DFT results

When Mo deposition on a Mo(110) substrate by thermal ALD with sequential exposures to (η5-C5H5)2MoH2 and (CH3)2NNH2 (doses: 10 Pa for 2 s then 100 Pa for 10 s, with 5 s purges) is calculated with a mean-field microkinetic model on rev-vdW-DF2 (worse than guessing on published processes) (remark: this model missed its lab check; the model has no sink for the precursor's carbon, so any that stays limits growth; no growth of Mo, with solid C favoured; that may be false, as this functional puts deposition too far uphill), the net GPC (Mo, 200 °C) is 0.00 atoms/nm², the net GPC (Mo, 300 °C) is 0.00 atoms/nm² and the net GPC (Mo, 400 °C) is 0.00 atoms/nm².